DFT results

An O atom (neighbours Ga at 1.90 Å (which has 4 O), Ga at 1.95 Å (4 O), Zn at 2.11 Å (4 O), In at 2.27 Å (6 O)) in low-density a-InGaZnO₄ (ρ = 5.24 g/cm³) (sample 6, generated by quenching, no defect introduced) was studied in r²SCAN (remark: not checked against measurements; a learned potential made the glass), where its initial-state oxygen 1s core-electron binding energy minus its mean value in the film without defects equals 0.87 eV.